DFT results

CdPbSeSnTe₂ in #8
functional: PET-OMat-S (machine-learned potential)
VRH shear modulus G: 13.41 GPa
Hill Young's modulus E_H: 33.92 GPa
maximum zone-centre vibrational frequency of the computational cell: 135.3 cm-1
alloy formation enthalpy from the Cm parent compounds PbCdSnTe₃ and PbCdSnSe₃: 9.471 meV per atom
Hill-averaged Poisson ratio: 0.265
longitudinal wave velocity of the polycrystalline aggregate: 2.475 km s⁻¹

InP₂Y in #166
functional: PBE
lowest q = 0 optical phonon frequency ν_opt (minus sign if imaginary): 82.84 cm-1

HfO₄Zr(010) in #59, 3.6 Å thick film
functional: r2SCAN
VBM depth below vacuum: 6.42 eV

CInTiZr in #187, V_In× defect (next to 6 In and 6 Zr), 32 atoms/cell
functional: PBEsol
average outward movement of the atoms coordinating the defect site: -0.005 Å
max. displacement of host atoms: 0.021 Å